DFT results

| Compound | Method | Remark | Result |
|---|---|---|---|
| non-crystalline Ga-Sn-Zn-O (cation ratio Ga:Sn:Zn = 35:33:32) | r²SCAN+rVV10 | a learned potential made the glass | harmonic heat capacity (100 K) 0.191 J/(g K); harmonic heat capacity (150 K) 0.280 J/(g K); harmonic heat capacity (200 K) 0.349 J/(g K); harmonic heat capacity (250 K) 0.401 J/(g K); harmonic heat capacity (300 K) 0.439 J/(g K); harmonic heat capacity (400 K) 0.488 J/(g K) |
| non-crystalline Se-Te-Ge (32 at.% Te and 18 at.% Ge, balance Se) | r²SCAN+rVV10 | a learned potential made the glass | harmonic heat capacity (500 K) 0.263 J/(g K); harmonic heat capacity (600 K) 0.264 J/(g K) |
| amorphous Ge23In6Se71 | r²SCAN+rVV10 | a learned potential made the glass | harmonic heat capacity (100 K) 0.213 J/(g K); harmonic heat capacity (150 K) 0.256 J/(g K); harmonic heat capacity (200 K) 0.277 J/(g K); harmonic heat capacity (250 K) 0.289 J/(g K); harmonic heat capacity (300 K) 0.296 J/(g K); harmonic heat capacity (400 K) 0.303 J/(g K) |
| non-crystalline SiC1.632 (2.567 g/cc) | r²SCAN+rVV10 | a learned potential made the glass | harmonic heat capacity (100 K) 0.172 J/(g K); harmonic heat capacity (150 K) 0.344 J/(g K); harmonic heat capacity (200 K) 0.507 J/(g K); harmonic heat capacity (250 K) 0.648 J/(g K); harmonic heat capacity (300 K) 0.766 J/(g K); harmonic heat capacity (400 K) 0.941 J/(g K) |
| non-crystalline Se-As-Sb (24 at.% As and 7 at.% Sb, balance Se) | r²SCAN+rVV10 | a learned potential made the glass | harmonic heat capacity (100 K) 0.222 J/(g K); harmonic heat capacity (150 K) 0.261 J/(g K); harmonic heat capacity (200 K) 0.279 J/(g K); harmonic heat capacity (250 K) 0.289 J/(g K); harmonic heat capacity (300 K) 0.294 J/(g K); harmonic heat capacity (400 K) 0.300 J/(g K) |
| a-Co2FeSi | DFT (r2SCAN) | a learned potential made the glass; some cells are partly ordered | harmonic heat capacity (100 K) 0.237 J/(g K); harmonic heat capacity (150 K) 0.335 J/(g K); harmonic heat capacity (200 K) 0.390 J/(g K); harmonic heat capacity (250 K) 0.422 J/(g K); harmonic heat capacity (300 K) 0.442 J/(g K); harmonic heat capacity (400 K) 0.463 J/(g K) |
| non-crystalline Al-P-B-O (cation ratio Al:P:B = 52:27:21) | r²SCAN+rVV10 | a learned potential made the glass | harmonic heat capacity (500 K) 1.02 J/(g K); harmonic heat capacity (600 K) 1.09 J/(g K) |
| non-crystalline Ta-Si-O (cation ratio Ta:Si = 93:7) | r²SCAN+rVV10 | a learned potential made the glass | harmonic heat capacity (100 K) 0.131 J/(g K); harmonic heat capacity (150 K) 0.191 J/(g K); harmonic heat capacity (200 K) 0.238 J/(g K); harmonic heat capacity (250 K) 0.273 J/(g K); harmonic heat capacity (300 K) 0.300 J/(g K); harmonic heat capacity (400 K) 0.337 J/(g K) |
| amorphous Si85Ca15 oxide | r²SCAN+rVV10 | a learned potential made the glass | harmonic heat capacity (100 K) 0.274 J/(g K); harmonic heat capacity (150 K) 0.423 J/(g K); harmonic heat capacity (200 K) 0.546 J/(g K); harmonic heat capacity (250 K) 0.648 J/(g K); harmonic heat capacity (300 K) 0.733 J/(g K); harmonic heat capacity (400 K) 0.861 J/(g K) |
| non-crystalline S-Sb-Se-Ge (33 at.% Sb, 10 at.% Se and 7 at.% Ge, balance S) | r²SCAN+rVV10 | a learned potential made the glass | harmonic heat capacity (500 K) 0.350 J/(g K); harmonic heat capacity (600 K) 0.353 J/(g K) |
| non-crystalline Zr-Bi-Ti-O (cation ratio Zr:Bi:Ti = 50:25:25) | r²SCAN+rVV10 | a learned potential made the glass | harmonic heat capacity (100 K) 0.164 J/(g K); harmonic heat capacity (150 K) 0.249 J/(g K); harmonic heat capacity (200 K) 0.314 J/(g K); harmonic heat capacity (250 K) 0.361 J/(g K); harmonic heat capacity (300 K) 0.396 J/(g K); harmonic heat capacity (400 K) 0.438 J/(g K) |
| amorphous Si49H24N15C12 at 2.322 g/cm³ | r²SCAN+rVV10 | a learned potential made the glass | harmonic heat capacity (100 K) 0.254 J/(g K); harmonic heat capacity (150 K) 0.429 J/(g K); harmonic heat capacity (200 K) 0.581 J/(g K); harmonic heat capacity (250 K) 0.707 J/(g K); harmonic heat capacity (300 K) 0.810 J/(g K); harmonic heat capacity (400 K) 0.960 J/(g K) |
| non-crystalline SiC4 (3.013 g/cc) | r²SCAN+rVV10 | a learned potential made the glass | harmonic heat capacity (100 K) 0.120 J/(g K); harmonic heat capacity (150 K) 0.264 J/(g K); harmonic heat capacity (200 K) 0.421 J/(g K); harmonic heat capacity (250 K) 0.573 J/(g K); harmonic heat capacity (300 K) 0.713 J/(g K); harmonic heat capacity (400 K) 0.944 J/(g K) |
| non-crystalline Ga-Zn-O (cation ratio Ga:Zn = 50:50) | r²SCAN+rVV10 | a learned potential made the glass | harmonic heat capacity (500 K) 0.576 J/(g K); harmonic heat capacity (600 K) 0.594 J/(g K) |
| non-crystalline (Al0.66Y0.34)2O3 | r²SCAN+rVV10 | a learned potential made the glass | harmonic heat capacity (100 K) 0.212 J/(g K); harmonic heat capacity (150 K) 0.342 J/(g K); harmonic heat capacity (200 K) 0.450 J/(g K); harmonic heat capacity (250 K) 0.536 J/(g K); harmonic heat capacity (300 K) 0.602 J/(g K); harmonic heat capacity (400 K) 0.690 J/(g K) |
| non-crystalline Se-Ge-Ga (10 at.% Ge and 5 at.% Ga, balance Se) | r²SCAN+rVV10 | a learned potential made the glass | harmonic heat capacity (100 K) 0.225 J/(g K); harmonic heat capacity (150 K) 0.266 J/(g K); harmonic heat capacity (200 K) 0.287 J/(g K); harmonic heat capacity (250 K) 0.298 J/(g K); harmonic heat capacity (300 K) 0.304 J/(g K); harmonic heat capacity (400 K) 0.311 J/(g K) |
| non-crystalline Se-Ge-As (35 at.% Ge and 5 at.% As, balance Se) | r²SCAN+rVV10 | a learned potential made the glass | harmonic heat capacity (100 K) 0.219 J/(g K); harmonic heat capacity (150 K) 0.265 J/(g K); harmonic heat capacity (200 K) 0.288 J/(g K); harmonic heat capacity (250 K) 0.300 J/(g K); harmonic heat capacity (300 K) 0.308 J/(g K); harmonic heat capacity (400 K) 0.315 J/(g K) |
| non-crystalline Si-B-O (cation ratio Si:B = 72:28) | r²SCAN+rVV10 | a learned potential made the glass; the cells have voids | harmonic heat capacity (500 K) 1.02 J/(g K); harmonic heat capacity (600 K) 1.10 J/(g K) |
| non-crystalline La-Ti-Zr-Si-O (cation ratio La:Ti:Zr:Si = 60:25:10:5) | r²SCAN+rVV10 | a learned potential made the glass | harmonic heat capacity (100 K) 0.185 J/(g K); harmonic heat capacity (150 K) 0.268 J/(g K); harmonic heat capacity (200 K) 0.328 J/(g K); harmonic heat capacity (250 K) 0.371 J/(g K); harmonic heat capacity (300 K) 0.401 J/(g K); harmonic heat capacity (400 K) 0.439 J/(g K) |
| amorphous Si59Mg28Zr8Y5 oxynitride with 15% N | r²SCAN+rVV10 | a learned potential made the glass | harmonic heat capacity (100 K) 0.235 J/(g K); harmonic heat capacity (150 K) 0.383 J/(g K); harmonic heat capacity (200 K) 0.506 J/(g K); harmonic heat capacity (250 K) 0.605 J/(g K); harmonic heat capacity (300 K) 0.686 J/(g K); harmonic heat capacity (400 K) 0.802 J/(g K) |
| a-Co-P (24 at.% P, balance Co) | DFT (r2SCAN) | a learned potential made the glass | harmonic heat capacity (100 K) 0.233 J/(g K); harmonic heat capacity (150 K) 0.326 J/(g K); harmonic heat capacity (200 K) 0.378 J/(g K); harmonic heat capacity (250 K) 0.409 J/(g K); harmonic heat capacity (300 K) 0.427 J/(g K); harmonic heat capacity (400 K) 0.448 J/(g K) |
| non-crystalline Se-As (44 at.% As, balance Se) | r²SCAN+rVV10 | a learned potential made the glass | harmonic heat capacity (100 K) 0.225 J/(g K); harmonic heat capacity (150 K) 0.269 J/(g K); harmonic heat capacity (200 K) 0.289 J/(g K); harmonic heat capacity (250 K) 0.301 J/(g K); harmonic heat capacity (300 K) 0.307 J/(g K); harmonic heat capacity (400 K) 0.314 J/(g K) |
| non-crystalline Se-Sb-As (25 at.% Sb and 14 at.% As, balance Se) | r²SCAN+rVV10 | a learned potential made the glass | harmonic heat capacity (500 K) 0.276 J/(g K); harmonic heat capacity (600 K) 0.277 J/(g K) |
| non-crystalline Se-As-P (16 at.% As and 5 at.% P, balance Se) | r²SCAN+rVV10 | a learned potential made the glass | harmonic heat capacity (500 K) 0.322 J/(g K); harmonic heat capacity (600 K) 0.324 J/(g K) |